| Formula | Case | Functional | Remark | Result |
|---|---|---|---|---|
| amorphous SiO2 with 4.1 OH per nm² | reaction O-H* + Ru(EtCp)(NC4H4) → O-Ru(EtCp)* + pyrrole (Ru(EtCp)(NC4H4) = (ethylcyclopentadienyl)(pyrrolyl)ruthenium) at a full inhibitor layer of acetic acid (bound by AcOH + OH* → C2H3O2* + H2O; 3.4 per nm²), 1.45 nm² cell | HSE06-D3(BJ)//r2SCAN+rVV10 | not checked against measurements; one patch of a glass that a learned potential made; the separated products may be too high; the slab has a lower form | reaction energy (from the separated reactants to the separated products) 1.04 eV |
| reaction Ti(NH2)CpCl3* → Ti(NH2)CpCl2* + Cl* on N/Ti-terminated TiN(100) | - | r2SCAN+rVV10//rev-vdW-DF2 | this method puts whole depositions too far uphill | reaction energy (each species adsorbed separately) 0.04 eV |
| a-HfO2 with a surface OH coverage of 6.7 per nm² | reaction O-H* + Si(nPr)(OMe)3 → O-Si(nPr)(OMe)2* + MeOH (Si(nPr)(OMe)3 = trimethoxy(propyl)silane), supercell area of 1.19 nm² | optB88-vdW//r2SCAN+rVV10 | not checked against measurements; one patch of a glass that a learned potential made; other bonds change too | reaction energy (from the separated reactants to the adsorbed products) -1.63 eV; reaction energy (from the separated reactants to the separated products) -0.84 eV; desorption energy of the gaseous product 0.78 eV |
| reaction Rh(EtCp)(chd)* → Rh(cyclo[C(CHCH3)CHCHCHCH])(chd)* + H* on Rh(111) | chd: 1,3-cyclohexadiene | RPBE//rev-vdW-DF2 | this method puts whole depositions too far uphill | reaction energy (each species adsorbed separately) -0.86 eV |
| reaction Hdmap* → dmap* + H* on Ni(111) | Hdmap: 1-dimethylamino-2-propanol, dmap: 1-dimethylamino-2-propoxide | r2SCAN+rVV10//rev-vdW-DF2 | not checked against measurements | reaction energy (each species adsorbed separately) -1.24 eV |
| reaction SiI* → I* + Si* on Si-terminated C49-TiSi2(021) (axes a < c < b) | - | rev-vdW-DF2 | not checked against measurements | reaction energy (each species adsorbed separately) -0.30 eV |
| dissociation of adsorbed CH3CCH into adsorbed CH3CC and H on Mo(111) | - | r2SCAN+rVV10//rev-vdW-DF2 | not checked against measurements | reaction energy (each species adsorbed separately) -0.40 eV |
| a-Al2O3 with a surface OH coverage of 7.2 per nm² | reaction O-H* + MoCl5 → O-MoCl4* + HCl at a full inhibitor layer of acetic acid (bound by AcOH + OH* → C2H3O2* + H2O; 5.4 per nm²), less one molecule per cell,, supercell area of 1.11 nm² | HSE06-D3(BJ)//r2SCAN+rVV10 | not checked against measurements; a surface atom is drawn up, over an unknown barrier; one patch of a glass that a learned potential made; the reference layer relaxed to a lower form; the slab has a lower form | reaction energy (from the separated reactants to the adsorbed products) -0.73 eV; reaction energy (from the separated reactants to the separated products) -0.16 eV |